DFT results

Task: estimate the r2SCAN result for BaAg2GeS4 [#121].
Answer: electronic permittivity by r2SCAN 6.18

Q: What does r2SCAN give for ZnRuO4 [P2/c] (no spin)?
A: The density is 6.05 g/cm³, the cohesive energy is 4.28 eV/atom and the states at Fermi level is 0.585 per eV per atom.